With DFT-r2SCAN, we obtain for cubic ErCu₄Ag (No. 216) a D(EF) of 0.56 per eV per atom.

Calculations on GdAu (Cmcm) with DFT-r2SCAN yield a D(EF) of 0.62 per eV per atom.

With r²SCAN+rVV10, we obtain for triclinic Nb₃Te₅ (No. 1) a D(EF) of 0.21 per eV per atom.

With DFT-r2SCAN, we obtain for Ni4Al3Si (P4/mmm) a D(EF) of 0.33 per eV per atom.

With DFT-r2SCAN, we obtain for orthorhombic Ti₃AuO (No. 63) a D(EF) of 0.64 per eV per atom.

With DFT-r2SCAN, we obtain for La3Ru4P4 (Immm) a D(EF) of 0.67 per eV per atom.

Calculations on SrRh4As3 (P4/mmm) with DFT-r2SCAN yield a D(EF) of 0.36 per eV per atom.

With r²SCAN+rVV10, we obtain for orthorhombic PdTe₂ (palladium ditelluride) (No. 62) a D(EF) of 0.42 per eV per atom.

Calculations on hexagonal SrCuSn (No. 187) with DFT-r2SCAN yield a D(EF) of 0.41 per eV per atom.

Calculations on BaLa8Co4 (I4/m) with DFT-r2SCAN yield a D(EF) of 0.75 per eV per atom.

With DFT-r2SCAN, we obtain for orthorhombic SrPdTl₂ (No. 63) a D(EF) of 0.53 per eV per atom.

With DFT-r2SCAN, we obtain for tetragonal VCrRh₆ (No. 123) a D(EF) of 0.99 per eV per atom.

Calculations on cubic GaW₄S₈ (No. 216) with DFT-r2SCAN yield a D(EF) of 0.63 per eV per atom.

Calculations on orthorhombic Ca₂Cu₄In₃ (No. 64) with DFT-r2SCAN yield a D(EF) of 0.40 per eV per atom.

Calculations on tetragonal HfZrMnCo (No. 99) with DFT-r2SCAN yield a D(EF) of 0.73 per eV per atom.

Calculations on tetragonal PdIn₄ (No. 139) with DFT-r2SCAN yield a D(EF) of 0.43 per eV per atom.

With DFT-r2SCAN, we obtain for tetragonal Mn₂CuAu₉ (No. 123) a D(EF) of 0.35 per eV per atom.

Calculations on trigonal Mg₃Ni₄In₂ (No. 164) with DFT-r2SCAN yield a D(EF) of 0.53 per eV per atom.

With DFT-r2SCAN, we obtain for orthorhombic Mg₃Ag₃In₂ (No. 59) a D(EF) of 0.22 per eV per atom.

Calculations on monoclinic Sc₆AgZn₃ (No. 11) with DFT-r2SCAN yield a D(EF) of 0.81 per eV per atom.

With DFT-r2SCAN, we obtain for tetragonal Ti₂V₂Ir (No. 139) a D(EF) of 0.80 per eV per atom.

Calculations on monoclinic Sc₃Ag₄Ga₂ (No. 12) with DFT-r2SCAN yield a D(EF) of 0.59 per eV per atom.

With DFT-r2SCAN, we obtain for Sc4Ga2Al5 (P2/m) a D(EF) of 0.52 per eV per atom.

With DFT-r2SCAN, we obtain for Zr2Pd2Ag2InAl (P-4m2) a D(EF) of 0.37 per eV per atom.

Calculations on CaLaPt2Ga2 (P-3m1) with DFT-r2SCAN yield a D(EF) of 0.61 per eV per atom.

Calculations on tetragonal Mg₃Rh₄Ge (No. 139) with DFT-r2SCAN yield a D(EF) of 0.31 per eV per atom.

With DFT-r2SCAN, we obtain for TiNb2Sn (P42/mmc) a D(EF) of 1.15 per eV per atom.

Calculations on orthorhombic SrPdCuAl₅ (No. 44) with DFT-r2SCAN yield a D(EF) of 0.25 per eV per atom.

With DFT-r2SCAN, we obtain for Sc3Ti2TaN6 (C2/m) a D(EF) of 0.33 per eV per atom.

Calculations on orthorhombic LaCuGa₂ (No. 65) with DFT-r2SCAN yield a D(EF) of 0.65 per eV per atom.

With r²SCAN+rVV10, we obtain for orthorhombic Ca₅Bi₂Sb₂ (No. 64) a D(EF) of 0.22 per eV per atom.

With DFT-r2SCAN, we obtain for ZrPtSb (Pnma) a D(EF) of 0.69 per eV per atom.